Simulation summary

[HISS] Ta3W4 [I4/mmm, #139]: density of states within about 0.4 eV of the Fermi energy = 0.516 states/eV per atom